Computed values

We ran HSE06 at r²SCAN's lattice on O_{i} in monoclinic hafnia (P2_1/c, no. 14) (C1-symmetric defect with net charge +2) and found that its average distance between the defect O atom and 2 neighboring O atoms is 1.434 Å.